formula & system & method & remark & result \\
\hline
amorphous InGaZnO4 & O atom (bonded to 3 In and 1 Zn; to 3 In and 1 Ga without the defect; 3.47 Å from the defect) at interstitial H (charge -1; as a hydroxyl; nearest metals Zn at 2.3 Å, Ga at 2.3 Å, In at 2.6 Å, Ga at 2.7 Å and Ga at 3.2 Å) & r²SCAN & such values missed their lab check; a learned potential made the glass; it may ionize in a larger cell; metals trap two of the electrons, and in HSE06 such forms are almost never as stable as charge +1; includes a lasting rearrangement of the glass; the sign means little, as η is near 1 & ¹⁷O quadrupole coupling constant (C_Q) -2.09 MHz; asymmetry parameter η of the electric field gradient tensor 0.98 \\
NH-terminated TiN(111) (a full NH monolayer on the sites of the next N layer) & reaction N-H* + SiMe3(NMe2) → N-SiMe3* + HNMe2 (SiMe3(NMe2) = (dimethylamino)trimethylsilane), 0.93 nm² cell, gas at 10 Pa & transition-state theory on r2SCAN+rVV10 & this method missed its lab check on sticking probabilities & log10(net TOF / s⁻¹) at 150 °C, without competing reactions -28.4; log10(net TOF / s⁻¹) at 250 °C, without competing reactions -23.8; log10(net TOF / s⁻¹) at 350 °C, without competing reactions -20.7; log10(net TOF / s⁻¹) at 450 °C, without competing reactions -18.4 \\
slab model of the orthorhombic Pca21 ZrO$_2$ (001) surface (free-standing, 2 cation layers) & polar axis c, with 1 × (F⁻ added on the positive face and O replaced by F on the negative face) per 27 Å² cell, faces named by its polarization as cut & PBEsol on r2SCAN+rVV10 geometries & not checked against measurements & energy of the uncleaved crystal above the bulk monoclinic phase (space group P21/c) 52.3 meV per cation \\
TiN(001)/m-ZrO$_2$(010)/TiN(001) (+5.5 O/nm²) & Ti atom (bonded to 1 O at 1.76 Å and 5 N at 2.04 to 2.31 Å; bonded to the added O; in the electrode's outer plane) at interstitial O (1.8 Å into the monoclinic ZrO2(010) from the electrode's outer plane) in a stack & r2SCAN ΔSCF & atoms' shifts narrowly missed their lab check; one small model of the interface; includes a wider rearrangement of the stack & Ti 2p3/2 CEBE (zero at E$_F$, scale calibrated to one measured line) 455.87 eV; Ti 2p CLS vs. the average BE in the defect-free electrode interior 0.82 eV \\